Simulation summary

| Crystal | Space group | Functional | Intensity reflection coefficient at 450 nm [%] | Intensity reflection coefficient at 550 nm [%] | Intensity reflection coefficient at 633 nm [%] | Intensity reflection coefficient at 650 nm [%] |
|---|---|---|---|---|---|---|
| BaAu2Ge | I-4m2 | r²SCAN | 48 | 48 | 47 | 47 |
| HoCu4Au | F-43m | r²SCAN | 55 | 50 | 39 | 40 |
| LuNi2Ge2 | I4/mmm | r²SCAN | 40 | 38 | 44 | 48 |
| IrPdPt2 | P4/mmm | r²SCAN | 73 | 77 | 78 | 78 |
| CrMn2Zn | P4/mmm | r²SCAN | 39 | 45 | 49 | 50 |
| Y3NiRh | P21/m | r²SCAN | 49 | 54 | 53 | 54 |
| MgPd2Zn | P4/mmm | r²SCAN | 53 | 59 | 65 | 67 |
| SrAg3In | Cm | r²SCAN | 65 | 71 | 74 | 74 |
| CaMgPt2Ga | I-4m2 | r²SCAN | 48 | 55 | 57 | 58 |
| wurtzite HgSe | - | r2SCAN+rVV10 | 30 | 30 | 29 | 28 |
| Ti2Ni2Ir2ZnAl | P-4m2 | r²SCAN | 52 | 53 | 53 | 54 |
| Ca7Si3N2 | P2/m | r²SCAN | 34 | 35 | 31 | 30 |
| ScNi5P | P4/mmm | r²SCAN | 52 | 58 | 65 | 64 |
| ScZr2Ni3Al3 | Amm2 | r²SCAN | 54 | 59 | 59 | 59 |
| Mg3Rh2Pt | P-3m1 | r²SCAN | 56 | 62 | 64 | 64 |
| Sr3Cu2Zn4 | C2/m | r²SCAN | 59 | 66 | 67 | 68 |
| Ca4Pd3 | R-3m | r²SCAN | 48 | 63 | 66 | 67 |
| ScAuZn | P-62m | r²SCAN | 51 | 61 | 65 | 63 |
| Zr4Ni3Al16 | P4/mmm | r²SCAN | 51 | 50 | 52 | 53 |
| LiCuAu2 | P4/mmm | r²SCAN | 56 | 63 | 80 | 82 |
| Hf2PdPt9 | P4/mmm | r²SCAN | 55 | 62 | 63 | 62 |
| Ca2Cu2Al | C2/c | r²SCAN | 66 | 70 | 71 | 72 |
| CaAu2Ge | Cmcm | r²SCAN | 55 | 49 | 43 | 43 |
| LaAlSi | I41md | r²SCAN | 44 | 45 | 51 | 53 |
| CsPdH2 | Cmcm | r²SCAN | 15 | 15 | 12 | 14 |
| Rh4Ir2Pd | R-3m | r²SCAN | 76 | 81 | 81 | 81 |
| CaRh2As2 | P4/nmm | r²SCAN | 42 | 49 | 56 | 58 |
| DyZn12 | I4/mmm | r²SCAN | 71 | 66 | 60 | 60 |
| Cu3Co3S8 | R-3m | r²SCAN | 45 | 47 | 43 | 42 |
| Y6S5 | C2/m | r²SCAN | 50 | 65 | 69 | 70 |
| Nb2NiTe6 | C2/m | r2SCAN+rVV10 | 39 | 39 | 43 | 44 |
| Y6C2Te3Se | C2/m | r²SCAN | 28 | 31 | 33 | 32 |